Simulation summary

| crystal | symmetry | functional | opposite-spin valence band edge below the VBM [eV] | opposite-spin conduction band edge above the CBM [eV] |
|---|---|---|---|---|
| FeCr₂TiO₆ | P1, triclinic | r2SCAN+U | 1.22 | 0.04 |